Computed values

With PBEsol+DMFT, we obtain for V3CuN in Pm-3m a max. long-lived d moment (PM state) of 0.383 Bohr magnetons, a maximum short-time (τ = 0) d-shell moment of 1.913 Bohr magnetons and a quasiparticle mass renormalisation of 1.483. With PBEsol+DMFT, we obtain for GeNi₅ in #65 (on the lattice of Ni5Si) a max. long-lived d moment (PM state) of 0.157 Bohr magnetons, a maximum short-time (τ = 0) d-shell moment of 1.014 Bohr magnetons and a quasiparticle mass renormalisation of 1.673.